Within DD-PBE0 on HSE06 geometries, nickel at an interstitial site (Ni_i) in corundum (aluminium oxide) (charge +2, spin 1, about S6 symmetry, nucleus: Al with 6 O at 1.81 to 2.08 Å, 2.83 Å from the atom with the most spin, mean of 6 alike) (remark: the sign means little, as η is near 1) is found to have a quadrupole coupling eQVzz/h of ²⁷Al of -2.53 MHz. The oxygen–germanium complex (O_N–Ge_Al) in wurtzite aluminium nitride [P63mc] (charge +1, spin 1/2, about Cs symmetry, nucleus: Al with 1 O at 1.83 Å and 3 N at 1.86 to 1.89 Å, 3.29 Å from the atom with the most spin, mean of 2 alike) was studied in r²SCAN on HSE06 geometries (remark: this charge is never the stable one), where its quadrupole coupling eQVzz/h of ²⁷Al equals 7.32 MHz and its net spin on the atom (in its Voronoi cell) equals 0.004 electrons.